Computed values

Compound, Space group, Method, Remark, "E_mix (ref. In₄AlAsSb₄ and Ga₄AlAsSb₄, both R3m) [meV/atom]"
ordered In₀.₃Ga₀.₅Al₀.₂As₀.₂Sb₀.₈, Pm, LDA, doubtful: it includes the strain energy of another functional's geometry, 19.26